First-principles data

r2SCAN meta-GGA gives KTi5As6 (R-3m) an area-weighted mean surface energy from the Wulff construction of 0.73 J/m², a fractional area of the dominant set of symmetry-equivalent faces on the Wulff polyhedron of 48 %, a degree of flatness of the equilibrium particle shape of 1.32, an elongation of the equilibrium morphology of 1, a sphericity of the equilibrium crystal shape of 0.86 and a formation energy of a 5 nm nanoparticle of -0.814 eV per atom.